DFT results

Task: estimate the PBE result for bcc Cr.
Answer: calculated electronic band gap 0.00 eV
Experimentally, it has a band gap of 0 eV (bcc, a metal, no gap).

Task: estimate the vdW-DF result for O8Ti3Zr (Cmmm, no. 65) (ε_biax = -2.4% in the (010) plane, all other strains zero).
Answer: harmonic mean of the directional hole effective masses 2.550 mₑ

Q: What does PBEsol give for Al2AsP (R3m, no. 160) (ε_biax = +2% in the (0001) plane, all other strains zero)?
A: The energy relative to the unstrained structure is 9.924 meV/atom and the average of the two in-plane principal stresses (tension taken as positive) is 3.583 GPa.

Q: What does rev-vdW-DF2 give for CuO4Sn3 (P4mm, no. 99) (under biaxial strain of -0.5% in the (001) plane)?
A: The N(E) within ~0.2 eV of EF is 0.211 states/eV per atom, the energy relative to the unstrained structure is 0.553 meV/atom and the average of the two in-plane principal stresses (tension taken as positive) is -0.969 GPa.